DFT results

We ran r2SCAN+rVV10 on the reaction N-H* + Fe(iPr-amd)2 → N-Fe(iPr-amd)* + HiPr-amd (first ligand exchange; iPr-amd = N,N'-diisopropylacetamidinato) on β-phase Si3N4(0001) with surface group densities of 6.0 nm⁻² (NH2) and 6.0 nm⁻² (NH) (1.50 nm² simulation cell) (remark: this method missed its lab check on barriers) and found that its activation barrier relative to the adsorbed state is 0.59 eV, its apparent activation energy (TS relative to the separated reactants) is -0.36 eV, its backward barrier from an intermediate is 0.20 eV and its effective energy barrier including the desorption step (largest climb from any state to any later state) is 1.24 eV.